{"formula": "A15 V3Ir", "case": "sheared by +2.25% between the [001] and [110] axes", "xc": "HSE06 hybrid DFT", "electronic density of states near the Fermi level (within about 0.2 eV) [states/eV per atom]": 0.345, "total energy per atom referenced to zero strain [meV/atom]": 2.684, "shear component of the stress tensor [GPa]": 2.836}
{"formula": "Be1 Mg3 N2 O1", "sg": "P4/mmm, #123", "xc": "DD-r2SCANH", "theoretical bandgap energy [eV]": 3.17}
{"formula": "P3 S2 Sb1 Se4", "sg": "Cm, #8", "xc": "rVV10", "remark": "doubtful: the cell and its end members may not have kept one structure", "mixing energy relative to P2SSe2 and Sb2SSe2 in the C2/m structure [meV/atom]": 11.94}
{"formula": "Ba-Cd-Al compound BaCdAl", "sg": "I4/mmm, #139", "xc": "HSE06 hybrid DFT", "remark": "without LO-TO splitting", "top zone-centre optical mode [1/cm]": 220}
{"formula": "SrSc2SnO6 (strontium scandium tin oxide)", "sg": "R3, #146", "case": "at 4 GPa", "xc": "r2SCAN+SOC", "V/N [Å3/atom]": 12.6}
{"formula": "V2CdCl6", "sg": "C2/m", "xc": "rVV10", "remark": "not the ground state", "Hill shear modulus [GPa]": 12.73, "E_VRH [GPa]": 33.02, "largest local magnetic moment (spin contribution) [Bohr magnetons]": 2.564, "Poisson's ratio (Hill)": 0.297}
{"formula": "ZrTiTe4", "sg": "P2/m", "case": "+1.2% biaxial strain in the (100) plane", "xc": "rVV10", "V/N [Å3/atom]": 30.1}
{"formula": "Ca-Ga compound Ca2Ga3", "sg": "Immm, #71", "xc": "DFT (PBEsol)", "E_f [eV atom⁻¹]": -0.45}